solid Ru(C14H20Si2) (C14H20Si2 has SMILES C[Si](C)(c1ccc[cH-]1)[Si](C)(C)[c-]1cccc1), hypothetical molecular crystal built by substitution into the Os analogue's structure, P21/c, 4 f.u. per primitive cell
functional: rev-vdW-DF2
mean Ru-C bond length: 2.185 Å
shortest intermolecular d(C···H): 2.58 Å
shortest nonbonded H...H distance between molecules: 2.21 Å
shortest nonbonded C...C distance between molecules: 3.63 Å
shortest intermolecular d(Ru···C): 4.06 Å